Ti2N [P42/mnm], Na migration by the interstitial mechanism by r2SCAN -> magnetic moment of Na (in the lowest state) 0 μB, relaxation volume (in the lowest state) 10.9 Å³, shortest Na-Ti distance (in the lowest state) 2.33 Å, shortest Na-N distance (in the lowest state) 2.53 Å